DFT results

We ran r²SCAN on MgP2 in #33 and found that its V/N is 23 A^3/atom.
We ran r²SCAN on Hf3TaC4 in #12 and found that its V/N is 12 A^3/atom.
When Sc3In2Te6 in #12 is calculated with r²SCAN+rVV10, the V/N is 31 A^3/atom.
When CsTa8Si2Te8 in #21 is calculated with r²SCAN, the V/N is 29 A^3/atom.
We ran r²SCAN+rVV10 on CH2BPS in #156 and found that its V/N is 12 A^3/atom.
We ran r²SCAN+U on CuRu2O6 in #71 and found that its V/N is 11 A^3/atom.
When InTi4N3 in P63/mmc is calculated with r²SCAN, the V/N is 12 A^3/atom.
We ran r²SCAN on V2Ga in P4/nmm and found that its V/N is 14 A^3/atom.
When Hf2Zn2N in #2 is calculated with r²SCAN, the V/N is 15 A^3/atom.
We ran vdW-DF-cx on SiTe2 in #164 and found that its V/N is 27 A^3/atom.
When LiHg2InS4 in #82 is calculated with r²SCAN+rVV10, the V/N is 24 A^3/atom.
We ran r²SCAN on Zr5MnSi3 in #189 and found that its V/N is 18 A^3/atom.
We ran r²SCAN on Li5Ru4O12 in #10 and found that its V/N is 10 A^3/atom.
When SrHf20S12 in #10 is calculated with GGA-PBEsol, the V/N is 20 A^3/atom.
When BaSr2Fe2N4 in Immm is calculated with r²SCAN, the V/N is 19 A^3/atom.
When Ag5CuV2O8 in P1 is calculated with r²SCAN, the V/N is 14 A^3/atom.